DFT results

At the r²SCAN+rVV10 level, Hg3TeO6 in Ia-3d shows a bulk modulus K of 87 GPa.